First-principles data

When a C atom (in C4F6; bonded to 2 F and C, and to C of the surface) of reacted hexafluorobutadiene (turned into C5H3F6 (with CH3 from the slab, on Si)) on (101)-oriented α-cristobalite SiO2 with surface concentrations of 2.4 × 10¹⁴ OSi(CH3)3/cm² and 2.4 × 10¹⁴ OH/cm² (coverage 0.61 per nm²) is calculated with HSE06 ΔSCF on r2SCAN+rVV10 geometries (remark: not checked against measurements; one of several forms of this termination; other products may be lower), the C 1s binding energy shift relative to C bonded to 2 F and C in gas-phase C4F6 is -1.62 eV. When Al(111) with one top-layer Al atom replaced by B (B relaxes off the site) is calculated with rev-vdW-DF2, the vertical offset of B above the highest atoms of the clean substrate is -1.18 Å, the off-center displacement of B is 2.03 Å, the nearest-neighbor B–Al distance is 2.11 Å, the QTAIM charge of B is -2.88 e and the maximum displacement of the host atoms is 0.15 Å. We ran PBEsol on rescaled r2SCAN geometries on an isolated 0.74 nm thick (111) slab of NiAl in Pm-3m (9 atomic layers, both faces Al-terminated, 300 K, current along [10-1]) (remark: not checked against measurements) and found that its ballistic conductance per width G/W at -0.2 eV relative to the Fermi level is 9.37 G₀/nm, its ballistic conductance per width G/W at -0.1 eV relative to the Fermi level is 8.82 G₀/nm, its ballistic conductance per width G/W at +0.1 eV relative to the Fermi level is 8.94 G₀/nm and its ballistic conductance per width G/W at +0.2 eV relative to the Fermi level is 9.23 G₀/nm. We ran rev-vdW-DF2 on Ti(CH3)Br3 adsorbed on Al-terminated γ-TiAl(110) (remark: this method missed its lab check) and found that its energy of formation from Ti(s), HBr(g), CH4(g) and H2(g) is -5.32 eV. When the reaction cyclo[CH2CH2CH2CH2CH2]* → cyclo[CH2CH2CH2CH2CH]* + H* on Si-terminated ZrSi2(021) (axes c < a < b) is calculated with harmonic transition-state theory on rev-vdW-DF2 (remark: this method missed its lab check on barriers; the barrier may be too low, as DFT didn't follow the whole path), the 200 °C forward rate constant, log10(k/s⁻¹) is 0.6, the 300 °C forward rate constant, log10(k/s⁻¹) is 2.5, the 400 °C forward rate constant, log10(k/s⁻¹) is 3.8, the log10 of the reverse rate coefficient in s⁻¹ per surface site at 300 °C, for unit coverages of the reacting species is -4.0 and the log10 γ at 300 °C, γ = reaction probability per gas-surface collision is -10.1. We ran r2SCAN + Boltzmann transport with a constant mean free path on ScAu4 in I4/m (r2SCAN structure) (remark: this method missed its lab check) and found that its apparent Hall density at T = 295 K based on the magnitude of the average RH is 2.24 ×10²² cm⁻³ and its Hall mobility at 295 K divided by the mean free path in nm is 1.67 cm²/Vs. We ran DFT-PBEsol on an ordered substitutional alloy with Ga occupying 1/16 of the Si sites in Si in Fd-3m (neutral Si15Ga cell of symmetry F-43m, in tension along [111], other stresses relaxed) and found that its tensile stress (true) at 15% extension is 18.4 GPa, its tensile stress (true) at 17.5% extension is 19.5 GPa, its tensile stress (true) at 20% extension is 19.7 GPa and its tensile stress (true) at 22.5% extension is 19.0 GPa. We ran RPBE//rev-vdW-DF2 on the surface reaction CH3N(C)CH2* + O* ⟶ CH3N(C)CH* + OH* on the Ru(0001) slab and found that its activation energy relative to the separately adsorbed reactants is 1.59 eV. We ran DFT-PBEsol on wurtzite GaN alloyed with In at 33.3% of the cation sites ((0001) film at -2% biaxial strain, one quasi-random Ga32In16N48 cell) (remark: not checked against measurements) and found that its cell length a is 3.233 Å and its cell length c is 5.424 Å. When the reaction Si2H6(g) → Si2H5* + H* (dissociative adsorption) at the two atoms of one dimer (bare Si and bare Si) on clean Ge(001)-2×1 terminated by a monolayer of Si (2.56 nm² cell) is calculated with r2SCAN+rVV10 (remark: not checked against measurements), the adsorption energy before reaction (negative if bound) is -0.60 eV and the ΔE_rxn from the separated reactants to the product is -2.53 eV. We ran B2GP-PLYP-D3(BJ)//ωB97X-D3(BJ) on the gas-phase ion-pair formation e⁻ + TaOF3 → TaF3⁺ + O⁻ + e⁻ (remark: not checked against measurements) and found that its 0 K thermochemical limit for the reaction is 14.89 eV. We ran DFT-HSE06 on wurtzite Al0.83Sc0.17N alloyed with In at 2.08% of the cation sites (stress-free, one quasi-random Al39Sc8InN48 cell) (remark: the same calculation in r2SCAN+rVV10 missed its lab check) and found that its squared thickness-mode coupling factor k_t² is 11.8 %. When TaCl4 in C2/m is calculated with rev-vdW-DF2 (remark: not checked against measurements), the enthalpy of formation at 298 K from solid Ta and Cl2 gas at 1 bar (harmonic approximation) is -1.468 eV/atom. We ran r2SCAN+rVV10 on RuCp2 adsorbed on bare β-Si3N4(0001) (coverage 0.67 per nm², intact) (remark: partly dissociated, with a bond stretched by over 18%; the surface is metastable, as it has a lower form) and found that its shortest Ru_ads–Si_surf bond distance is 2.57 Å, its shortest C_ads–Si_surf bond distance is 1.97 Å, its shortest C_ads–N_surf bond distance is 1.45 Å, its largest adsorption-induced change in Ru-C bond length is 0.559 Å, its largest C-C bond length change, adsorbed minus free molecule is 0.124 Å and its largest adsorption-induced change in C-H bond length is 0.114 Å. When the C-H pair (C(As)–H(i)) in ZB GaAs (charge 0, atom: Ga with 1 C at 2.04 Å and 3 As at 2.47 to 2.52 Å, 2.0 Å from the defect) is calculated with HSE06 ΔSCF on r2SCAN geometries (remark: such values missed their lab check, which had only other elements; one k-point can split like atoms by about 0.3 eV), the binding-energy shift of the Ga 2p photoemission peak from its position in the defect-free material is -0.14 eV. We ran PBE0-D3(BJ)//ωB97X-D3(BJ) on the gas-phase dissociative electron attachment e⁻ + HfBr(NMe2)3 → HfBr(NMe2)2⁻ + NMe2 (remark: not checked against measurements) and found that its 0 K thermochemical limit for the reaction is 3.69 eV.